formula; space group; case; theory; result
Ta₂Nb; No. 164; -; v2-sregTM; "optical reflectance for 589 nm light 47.51 %; real part of the complex refractive index at 589 nm 2.586; 589 nm extinction coefficient 2.616; real part of the complex refractive index at 193 nm 1.075; 193 nm extinction coefficient 3.029"
Zn₂GeSi₂O₈; No. 2; neutral Si vacancy (VSi), 26-atom supercell, referenced to the pure elements; DFT (r2SCAN); E_f 12.72 eV
CsTl₃Cd₂Ti₂O₈; No. 81; -; r2SCAN50+SOC; calculated band gap 5.94 eV
CaPdIn₄; No. 11; -; DFT (r2SCAN); density of states within about 0.4 eV of the Fermi energy 0.337 states/eV per atom